Calculations on the (10-10) face of NiRu5 (No. 155) (4.0 Å slab) with r²SCAN yield a calculated Eg of 0.00 eV. With HISS, we obtain for Zr4AlAs (P4/mcc) a calculated Eg of 0.00 eV.